First-principles data

Cd3Se2Te (P-3m1) by r2SCAN -> density of states within about 0.4 eV of the Fermi energy 0.168 states/eV per atom
Sb4Se3Te3 (C2/m) by PET-OMat-S+D3(BJ) (machine-learned potential) -> frequency of the lowest Γ-point optical mode (negative values denote imaginary frequencies) 53.23 cm-1